First-principles data

Formula & Symmetry & Method & Mean distance from Hf to its 4 nearest neighbours [Å] & Mean distance from In to its 4 nearest neighbours [Å] \\
\hline
Pt$_4$In$_5$Hf & C2/m & GGA-PBEsol & 2.743 & 2.795 \\